Calculated properties

amorphous InGaZnO4 of low density (5.53 g/cm³), O atom (bonded to 1 In and 2 Ga at 1.83 to 2.15 Å), defect-free, quenched sample 2 by r²SCAN (remark: such values missed their lab check; a learned potential made the glass) -> ¹⁷O QCC (C_Q) 4.13 MHz, asymmetry η<sub>Q</sub> of the quadrupole coupling tensor 0.51